Computed values

formula & symmetry & system & functional & remark & work function [eV] \\
\hline
La2CoPtGe4 & Amm2 & (110) surface, 4.6 Å film & HSE12s & - & 3.66 \\
tetragonal EuVO$_4$(001) & I4$_1$/a & slab thickness = 8.5 Å & PBEsol & - & 6.79 \\
Y$_3$Rh$_2$Au$_3$ & - & (10-10) surface slab, thickness: approx. 12 Å, indexing: ordered cell, substitution: Ru for outermost Rh & HISS & - & 3.45 \\
B19 WIr(110) & Pmma & slab thickness = 5.9 Å & HSE06 & - & 4.67 \\
rhombohedral Au$_2$GeSb(11-20) & R-3m & slab thickness = 4.0 Å & LDA & doubtful & 4.65 \\
tetragonal Hf$_5$Ru$_4$Co(101) & P4/mmm & slab thickness = 9.4 Å & r2SCAN & - & 3.59 \\
cubic HfMnIrRh(110) & F-43m & slab thickness = 6.6 Å & LDA & - & 4.46 \\
rhombohedral Pt$_3$Zn$_2$(0001) & R-3m & slab thickness = 10.6 Å & HSE06 & doubtful & 5.05 \\
cubic TaPtCuZn(110) & F-43m & slab thickness = 8.7 Å & PBEsol & - & 4.64 \\
InGa2Sn & P4/nmm & (100) surface, 7.4 Å film & PBEsol & - & 4.03 \\
Zr2SeTe3 & - & Hf substituting for Zr (next to 6 Te) in a sheet, 1 in 12 & WC & doubtful & 5.00 \\
tetragonal La$_4$YSe$_5$(001) & I4/m & slab thickness = 11.9 Å & LDA & - & 2.85 \\
WIrCo$_2$ & - & (010) surface slab, film thickness ca. 9 Å, Miller–Bravais indices {10-10} in the hexagonal parent, Ru substitution at the outermost Ir positions & r2SCAN & doubtful & 4.88 \\
orthorhombic Ce$_2$Ni$_2$Sn(010) & Immm & slab thickness = 5.8 Å & PBEsol & - & 4.07 \\
RhAsS & Pmn21 & (010) surface, 9.4 Å film & HISS & doubtful & 4.78 \\
MoPd5 & Cmmm & (010) surface, 11.6 Å film & MS-B86bl & - & 4.40 \\
La3PSe2 & Immm & (001) surface, 12.8 Å film & HSEsol & - & 2.46 \\
PdAu4In & C2/m & (100) surface, 13.0 Å film & HSE06 & - & 4.71 \\
tetragonal Zr$_2$AuAg(110) & P4/mmm & slab thickness = 8.6 Å & WC & - & 3.78 \\
cubic Y$_6$In$_2$C(111) & Fm-3m & slab thickness = 16.8 Å & HSE06 & - & 3.68 \\
tetragonal Sc$_5$SbTe$_4$(100) & I4/m & slab thickness = 9.2 Å & r2SCAN+rVV10 & - & 3.26 \\
monoclinic Y$_2$RhSi$_2$(010) & C2/m & slab thickness = 8.3 Å & r2SCAN & - & 3.78 \\
orthorhombic YRu$_2$CP(100) & Cmcm & slab thickness = 5.6 Å & r2SCAN+SOC & - & 4.00 \\
rhombohedral Bi$_2$SbTe(11-20) & R-3m & slab thickness = 6.9 Å & PBEsol & - & 4.46 \\